When a 2D sheet of 2H-tungsten ditelluride (4-layer stack) is calculated with revTPSS, the ionization potential is 4.73 eV.

We ran HISS+SOC on ScBiS₃(100) surface (space group P2₁/m) (film thickness 18.3 Å) and found that its calculated minimum vertical band gap is 1.533 eV.

We ran r²SCAN on a neutral P vacancy (V_P) in Y₂InP (space group R3̄m) (28-site supercell) and found that its density of states within about 0.4 eV of the Fermi energy is 0.489 states/eV per atom.

We ran r²SCAN on a neutral C interstitial in V3C (space group Pmmn) (32-atom cell) and found that its density of states within about 0.4 eV of the Fermi energy is 0.565 states/eV per atom.

We ran GGA-PBEsol on Mn₃Sb₂(101̄1) surface (space group R3̄m) (film thickness 17.9 Å) (remark: doubtful) and found that its work function φ is 4.49 eV.

When LaScCu₃Ni (space group P3m1) is calculated with BEEF-vdW, the volume is 18.3 Å³ per atom.

When AlB2-type BaGa₂(112̄0) surface (film thickness 17.5 Å) is calculated with r²SCAN, the average nearest-neighbor distance ⟨d_NN⟩ is 2.852 Å, the film thickness measured between the outermost atomic centers is 15.78 Å and the shortest interatomic distance is 2.422 Å.

When BaMg5Pt2 (space group Immm) is calculated with GAM, the calculated band-gap energy is 0.00 eV.

When a neutral Ti interstitial (Tiᵢ) in Ti₃Bi (space group C2) (32-atom simulation cell, Ti-rich chemical potentials) is calculated with rev-vdW-DF2 (remark: doubtful: it includes the strain energy of another functional's geometry), the defect formation enthalpy ΔH_f is 1.33 eV.

When a neutral Ge vacancy (V_Ge) (site 1 of 4) in SnGe₆Si (space group Amm2) (32-atom simulation cell, with respect to the elemental phases) is calculated with LDA (remark: doubtful: it includes the strain energy of another functional's geometry), the defect formation enthalpy ΔH_f is 2.03 eV.

We ran HSE on HfPd₂In(110) surface (space group P4/mmm) (film thickness 7.1 Å) and found that its calculated band-gap energy is 0.00 eV. Measurements on bulk HfPd2In (Heusler, Fm-3m) find a band gap of 0 eV (a metal, no gap).

We ran r²SCAN on P substituting for O (site 5 of 5) in PbZrO3 (space group Pbam) (1 in 24) and found that its substitutional energy is 5.98 eV.

We ran SevenNet-0 (machine-learned potential) on Cu₂STe (space group I4̄2d) (remark: doubtful: it relaxed to a cell whose proportions differ from the given one's by over 8%) and found that its formation energy per atom is -0.12 eV per atom.

We ran optPBE-vdW on Fe₆Ga₄Si₅Ge₃ (space group Amm2) and found that its density of states within about 0.4 eV of the Fermi energy is 0.406 states/eV per atom.

We ran BEEF-vdW on the (11-20) surface of Ag3Cu2Al3 (space group R3m) (4.2 Å film) (remark: doubtful) and found that its density of states within about 0.2 eV of the Fermi energy is 0.389 states/eV per atom.

When Ba₄Ca₄Zn₃Cd (space group Cm) is calculated with GGA-PBEsol, the volume is 37.3 Å³ per atom.